Calculated properties

## amorphous SiO2 with 4.1 OH per nm², band of the rock of CH3 bonded to Si (mixed with the antisymmetric Si-C stretch of CH3 bonded to Si; the 3rd highest in wavenumber of 3 such; one mode per cell) at the reacting site after the step O-H* + SiMe3(OMe) → O-SiMe2(OMe)* + CH4, 1.5 nm² cell
PBEsol results
remark: such values missed their lab check in r2SCAN+rVV10; one small patch, and a learned potential made the glass; the product may have lower forms
harmonic wavenumber: 668 cm-1